In3GaS4, two-dimensional crystal by MACE-MPA-0+D3(BJ) (machine-learned potential) (remark: doubtful: the cell and its end members may not have kept one structure) => E_mix (reference: InS and GaS sheets of the same type) 16.51 meV atom⁻¹
InGaS2, two-dimensional crystal by LDA (remark: doubtful: the cell and its end members may not have kept one structure) => E_mix (reference: InS and GaS sheets of the same type) 9.258 meV atom⁻¹